Computed values

Calculations on the neutral point defect V_Pd in Ca3Pd4Al4 (I-42m) (33-atom supercell, referenced to the pure elements) with HSE06 (remark: doubtful: it includes the strain energy of another functional's geometry) yield a formation enthalpy of 2.23 eV.
Calculations on the point defect Al_Pt in CaYPt2 (Fm-3m) (substituted fraction x = 1/16) with r2SCAN yield a D(E) averaged from about 0.4 eV below to about 0.4 eV above EF of 0.452 states/eV per atom.
With HISS, we obtain for a (100) slab of TaAlB (Cmcm) (6.6 Å thick film) an electron work function of 4.57 eV.
With PBEsol, we obtain for a (001) slab of Ni2Cu (C2/c) (4.0 Å thick film) a calculated energy gap of 0.00 eV.
Calculations on the point defect Ce_Zr in ordered Zr0.5Ti0.5Se2 (P2/m) (substituted fraction x = 1/4) with r2SCAN+D3(BJ) yield a lattice parameter a of 6.065 Å, a unit-cell parameter b of 3.721 Å, a unit-cell parameter c of 6.470 Å, an average distance from the impurity site to the 6 nearest atoms of 2.796 Å and a relative change in volume per atom of 2.692 %.
With r2SCAN+D3(BJ), we obtain for Mg3Zr2 (R-3m) a D(E) averaged from about 0.4 eV below to about 0.4 eV above EF of 0.705 states/eV per atom.
With r2SCAN+D3(BJ), we obtain for a sheet of Ta2Te2Se (C2/m) (1-layer slab) a formation energy of -0.45 eV atom⁻¹.
With rev-vdW-DF2, we obtain for Pd3CuIn2 (P4/mmm) (remark: doubtful: it includes the strain energy of another functional's geometry) a formation energy of -0.38 eV atom⁻¹.
With HSE06, we obtain for WRhAl2 (Cmmm) a calculated energy gap of 0.00 eV.
Calculations on the (001) surface of BaHfSe3 (Cmcm) (7.8 Å film) with HSE06 yield a calculated energy gap of 1.89 eV.
Calculations on a (11-20) slab of Mg3Y4Bi (R-3m) (5.3 Å thick film) with HSE12s yield a calculated energy gap of 0.00 eV.
With PBEsol, we obtain for a (110) slab of Ta2WMo6 (C2/m) (8.4 Å thick film) an electron work function of 4.09 eV.